Simulation summary

Mg₂Cu₃Zn in #166 by r2SCAN meta-GGA => net magnetic moment 0.00 μB per atom
NiBi₂ in #225 by r2SCAN+rVV10 => net magnetic moment 0.00 μB per atom
NH₄OF₅ in #42 by rev-vdW-DF2 => net magnetic moment 0.00 μB per atom
dolomite-type SrSn(BO3)2 in R-3 by HSE06 hybrid DFT => net magnetic moment 0.00 μB per atom
NaLaNb₄O₁₂ in #3 by r2SCAN meta-GGA => net magnetic moment 0.00 μB per atom
Rb₂CuAlSb₂ in #59 by r2SCAN+rVV10 => net magnetic moment 0.00 μB per atom
YbMgGaH in #129 by DFT (PBE) => net magnetic moment 0.00 μB per atom
Mn(OH)Br in #186 by r2SCAN+rVV10 => net magnetic moment 0.00 μB per atom
MgSiF₆ in #74 by r2SCAN+rVV10 => net magnetic moment 0.00 μB per atom
VO(AsO4) in C2/m by r2SCAN+rVV10 => net magnetic moment 0.00 μB per atom
scheelite-type TlReO₄ by HSE06+D3 => net magnetic moment 0.00 μB per atom
CuAu2NbS4 in P-42m by r2SCAN meta-GGA => net magnetic moment 0.00 μB per atom
Ca2Cu in Pnma by r2SCAN meta-GGA => net magnetic moment 0.00 μB per atom
CuInGeSe₄ in #82 by r2SCAN meta-GGA => net magnetic moment 0.00 μB per atom
HfZr3OCl4 in R3m by r2SCAN+rVV10 => net magnetic moment 0.00 μB per atom
LiMgF3 in R-3 by r2SCAN meta-GGA => net magnetic moment 0.00 μB per atom